First-principles data

Q: What does DD-PBE0 on HSE06 geometries give for C on O's site next to Y on Hf's site in HfZrO4 in Pc (polar orthorhombic phase, Hf and Zr in alternate (001) planes, charge 0, spin 1/2, on the O site with 2 Hf and 2 Zr at a mean 2.19 Å, about C1 symmetry, nucleus: Zr with 7 O at 1.99 to 2.28 Å, 4.54 Å from the atom with the most spin) (remark: this charge is never the stable one; the isotropic part is numerically unsure by about 3 MHz; the isotropic part lacks core polarization)?
A: The isotropic ⁹¹Zr hyperfine coupling a is -5.80 MHz.